First-principles data

Bi2Pd7Y (space group I4/mmm) was studied in r2SCAN, where its bare Drude plasma energy equals 3.74 eV, its solar-weighted absorptance of an optically thick sample equals 41 %, its T_vis of a 10 nm film equals 20 %, its hyperbolic spectral bandwidth Δ(ħω) equals 0.00 eV and its avg. Im ε_inter for λ from 800 to 2500 nm equals 38. Within r2SCAN, Sc4AuZnC2 (space group P-6m2) is found to have a bare Drude plasma energy of 3.12 eV, a smallest principal Drude plasma energy ħω_p of 1.65 eV, a lowest plasmon energy ħω_pl of 12.40 eV, a solar-weighted absorptance of an optically thick sample of 51 %, a T_vis of a 10 nm film of 26 % and a hyperbolic spectral bandwidth Δ(ħω) of 0.05 eV. FeMnCr2N (space group P4/mmm) was studied in r2SCAN, where its bare Drude plasma energy equals 4.18 eV, its lowest plasmon energy ħω_pl equals 12.87 eV, its solar-weighted absorptance of an optically thick sample equals 47 %, its T_vis of a 10 nm film equals 20 %, its hyperbolic spectral bandwidth Δ(ħω) equals 0.00 eV and its avg. Im ε_inter for λ from 800 to 2500 nm equals 18. Within r2SCAN, SrMgCu (space group C2/m) is found to have a bare Drude plasma energy of 4.12 eV, a smallest principal Drude plasma energy ħω_p of 3.16 eV, a lowest plasmon energy ħω_pl of 8.78 eV, a localized surface plasmon resonance quality factor −ε1/ε2 at 633 nm of 1.1, a solar-weighted absorptance of an optically thick sample of 30 % and a T_vis of a 10 nm film of 44 %. Y4ZnSe3 (space group I4/mmm) was studied in r2SCAN, where its bare Drude plasma energy equals 2.45 eV, its smallest principal Drude plasma energy ħω_p equals 2.36 eV, its lowest plasmon energy ħω_pl equals 12.07 eV, its solar-weighted absorptance of an optically thick sample equals 55 %, its T_vis of a 10 nm film equals 45 % and its hyperbolic spectral bandwidth Δ(ħω) equals 0.00 eV. AlLa2Ge3 (space group Pmm2) was studied in r2SCAN, where its bare Drude plasma energy equals 3.70 eV, its smallest principal Drude plasma energy ħω_p equals 2.92 eV, its lowest plasmon energy ħω_pl equals 13.90 eV, its localized surface plasmon resonance quality factor −ε1/ε2 at 633 nm equals 0.57, its solar-weighted absorptance of an optically thick sample equals 39 % and its T_vis of a 10 nm film equals 34 %. Au2Pt3 (space group R-3m) was studied in r2SCAN, where its bare Drude plasma energy equals 6.80 eV, its smallest principal Drude plasma energy ħω_p equals 5.92 eV, its localized surface plasmon resonance quality factor −ε1/ε2 at 633 nm equals 0.78, its solar-weighted absorptance of an optically thick sample equals 27 %, its T_vis of a 10 nm film equals 23 % and its hyperbolic spectral bandwidth Δ(ħω) equals 0.00 eV. GaAu4Cu2Sb (space group R-3m) was studied in r2SCAN, where its bare Drude plasma energy equals 6.06 eV, its smallest principal Drude plasma energy ħω_p equals 5.74 eV, its lowest plasmon energy ħω_pl equals 11.86 eV, its localized surface plasmon resonance quality factor −ε1/ε2 at 633 nm equals 0.84, its solar-weighted absorptance of an optically thick sample equals 28 % and its T_vis of a 10 nm film equals 23 %. Within r2SCAN, BaCu4Ge2 (space group Cmmm) is found to have a bare Drude plasma energy of 5.38 eV, a smallest principal Drude plasma energy ħω_p of 4.86 eV, a lowest plasmon energy ħω_pl of 12.19 eV, a localized surface plasmon resonance quality factor −ε1/ε2 at 633 nm of 0.20, a solar-weighted absorptance of an optically thick sample of 41 % and a T_vis of a 10 nm film of 34 %. Within r2SCAN, Al4PtRu2Ni (space group R-3m) is found to have a bare Drude plasma energy of 4.46 eV, a smallest principal Drude plasma energy ħω_p of 4.25 eV, a lowest plasmon energy ħω_pl of 20.73 eV, a solar-weighted absorptance of an optically thick sample of 47 %, a T_vis of a 10 nm film of 30 % and a hyperbolic spectral bandwidth Δ(ħω) of 0.00 eV. Within r2SCAN+rVV10, Sn4ZnSb5 (space group R3m) is found to have a bare Drude plasma energy of 1.95 eV, a lowest plasmon energy ħω_pl of 13.62 eV, a solar-weighted absorptance of an optically thick sample of 57 %, a T_vis of a 10 nm film of 37 %, a hyperbolic spectral bandwidth Δ(ħω) of 0.00 eV and an avg. Im ε_inter for λ from 800 to 2500 nm of 17. YRh2Al2 (space group P4/nmm) was studied in r2SCAN, where its bare Drude plasma energy equals 4.24 eV, its smallest principal Drude plasma energy ħω_p equals 3.61 eV, its lowest plasmon energy ħω_pl equals 15.98 eV, its localized surface plasmon resonance quality factor −ε1/ε2 at 633 nm equals 0.18, its solar-weighted absorptance of an optically thick sample equals 38 % and its T_vis of a 10 nm film equals 26 %.